DFT results

r2SCAN gives Ca2NiCuP2 (P-6m2) an abs(CQ) for Cu of 53.3 MHz and a highest Cu NQR frequency of 26.7 MHz.
r2SCAN predicts that GaInAuCa (C2/m, monoclinic) has an abs(CQ) for In of 114 MHz, a highest In NQR frequency of 18.9 MHz, a principal EFG component Vzz at the Ga site of 3.25 ×10²¹ V/m², an asymmetry parameter of the electric field gradient at Ga of 0.25, an abs(CQ) for Ga of 13.4 MHz and a highest Ga NQR frequency of 6.78 MHz.
r2SCAN+U gives CoBaSbO5 (C2/c, monoclinic) an abs(CQ) for Co of 153 MHz, a highest Co NQR frequency of 31.5 MHz, a principal EFG component Vzz at the Sb site of 7.00 ×10²¹ V/m², an asymmetry parameter of the electric field gradient at Sb of 0.45, an abs(CQ) for Sb of 91.9 MHz and a highest Sb NQR frequency of 26.6 MHz.
r2SCAN predicts that stannite SnBeCu2S4 has an abs(CQ) for Be of 0.014 MHz, a highest Be NQR frequency of 0.007 MHz, a principal EFG component Vzz at the Sn site of 5.89 ×10²¹ V/m², an asymmetry parameter of the electric field gradient at Sn of 0.00, a principal EFG component Vzz at the S site of 11.8 ×10²¹ V/m² and an asymmetry parameter of the electric field gradient at S of 0.34.
r2SCAN gives InTi2Sc (Ama2, orthorhombic) an abs(CQ) for In of 6.82 MHz and a highest In NQR frequency of 1.13 MHz.
r2SCAN predicts that YScNiRu (P4mm) has an abs(CQ) for Ru of 28.4 MHz and a highest Ru NQR frequency of 8.52 MHz.
r2SCAN gives Pd5ScLaSi2 (P4/mmm, tetragonal) an abs(CQ) for Sc of 5.38 MHz, a highest Sc NQR frequency of 1.15 MHz, a principal EFG component Vzz at the Si site of 0.14 ×10²¹ V/m² and an asymmetry parameter of the electric field gradient at Si of 0.00.
r2SCAN+rVV10 gives CuCeKTe4 (P4/nmm, tetragonal) an abs(CQ) for Cu of 10.2 MHz and a highest Cu NQR frequency of 5.09 MHz.
r2SCAN gives GaCuTa4C2 (P-6m2, hexagonal) an abs(CQ) for Ga of 56.7 MHz, a highest Ga NQR frequency of 28.4 MHz, a principal EFG component Vzz at the C site of 0.07 ×10²¹ V/m² and an asymmetry parameter of the electric field gradient at C of 0.00.
r2SCAN predicts that SrZnAs2 (I4/mmm) has an abs(CQ) for Zn of 2.89 MHz and a highest Zn NQR frequency of 0.866 MHz.
r2SCAN+rVV10 predicts that LaSrTlBr6 (P-31c, trigonal) has an abs(CQ) for Br of 52.1 MHz and a highest Br NQR frequency of 27.4 MHz.
r2SCAN+U predicts that MnCuSbO6 (P42nm, tetragonal) has an abs(CQ) for Mn of 8.71 MHz, a highest Mn NQR frequency of 2.41 MHz, a principal EFG component Vzz at the Sb site of -5.76 ×10²¹ V/m², an asymmetry parameter of the electric field gradient at Sb of 0.18, an abs(CQ) for Sb of 75.6 MHz and a highest Sb NQR frequency of 22.5 MHz.
r2SCAN+rVV10 gives AgNaCsI3 (P21/m, monoclinic) an abs(CQ) for Na of 0.353 MHz, a highest Na NQR frequency of 0.188 MHz, a principal EFG component Vzz at the Ag site of -1.90 ×10²¹ V/m² and an asymmetry parameter of the electric field gradient at Ag of 0.77.
r2SCAN predicts that SrBiB2O6 (C2/c, monoclinic) has an abs(CQ) for Bi of 40.1 MHz, a highest Bi NQR frequency of 6.21 MHz, a principal EFG component Vzz at the B site of 3.08 ×10²¹ V/m², an asymmetry parameter of the electric field gradient at B of 0.19, an abs(CQ) for B of 3.03 MHz and a highest B NQR frequency of 1.52 MHz.
r2SCAN predicts that SrLaTcN4 (P21/m) has an abs(CQ) for La of 63.7 MHz, a highest La NQR frequency of 12.2 MHz, a principal EFG component Vzz at the Tc site of -6.30 ×10²¹ V/m², an asymmetry parameter of the electric field gradient at Tc of 0.04, an abs(CQ) for Tc of 19.6 MHz and a highest Tc NQR frequency of 3.27 MHz.
r2SCAN+rVV10 gives SrMg2Bi2 (I4/mmm) an abs(CQ) for Mg of 1.62 MHz, a highest Mg NQR frequency of 0.487 MHz, a principal EFG component Vzz at the Bi site of 17.5 ×10²¹ V/m², an asymmetry parameter of the electric field gradient at Bi of 0.00, an abs(CQ) for Bi of 178 MHz and a highest Bi NQR frequency of 29.7 MHz.
r2SCAN gives CaTiPt2Zn (I-4m2) an abs(CQ) for Ti of 4.02 MHz, a highest Ti NQR frequency of 0.862 MHz, a principal EFG component Vzz at the Zn site of 1.71 ×10²¹ V/m², an asymmetry parameter of the electric field gradient at Zn of 0.00, an abs(CQ) for Zn of 5.04 MHz and a highest Zn NQR frequency of 1.51 MHz.
r2SCAN+rVV10 gives KLiYCl5 (C2/c) an abs(CQ) for Li of 0.032 MHz, a highest Li NQR frequency of 0.017 MHz, a principal EFG component Vzz at the Y site of 3.39 ×10²¹ V/m² and an asymmetry parameter of the electric field gradient at Y of 0.35.
r2SCAN predicts that Zn3Rh2NiZr3 (P-62m, hexagonal) has an abs(CQ) for Ni of 3.06 MHz, a highest Ni NQR frequency of 1.53 MHz, a principal EFG component Vzz at the Rh site of 11.9 ×10²¹ V/m², an asymmetry parameter of the electric field gradient at Rh of 0.00, a principal EFG component Vzz at the Zn site of 0.56 ×10²¹ V/m² and an asymmetry parameter of the electric field gradient at Zn of 0.39.
r2SCAN predicts that PdFe3Ti4 (P4/mmm, tetragonal) has an abs(CQ) for Pd of 7.25 MHz and a highest Pd NQR frequency of 2.18 MHz.
r2SCAN predicts that IrCeGeH (P-6m2, hexagonal) has an abs(CQ) for H of 0.042 MHz and a highest H NQR frequency of 0.031 MHz.
r2SCAN+U predicts that Ge2V2O7 (C2/c, monoclinic) has an abs(CQ) for V of 11.7 MHz and a highest V NQR frequency of 2.32 MHz.
r2SCAN+rVV10 gives Cs4OCl2 (C2/m, monoclinic) an abs(CQ) for Cl of 2.66 MHz and a highest Cl NQR frequency of 1.34 MHz.
r2SCAN predicts that HfZrTiNi2Pd2As4 (Pm) has an abs(CQ) for Zr of 20.8 MHz, a highest Zr NQR frequency of 5.63 MHz, a principal EFG component Vzz at the Ti site of -1.56 ×10²¹ V/m², an asymmetry parameter of the electric field gradient at Ti of 0.71, an abs(CQ) for Ti of 9.32 MHz and a highest Ti NQR frequency of 1.89 MHz.